First-principles data

Within DFT-r2SCAN, SnSi5 (P-3m1) is found to have a DOS near E_F (about ±0.4 eV) of 0.065 states/eV per atom.
The (100) surface plane of Al2SeS (Pmn21, orthorhombic) (film 11.2 angstroms in thickness) was studied in DFT-PBE, where its conduction band minimum below the vacuum level equals 4.06 eV.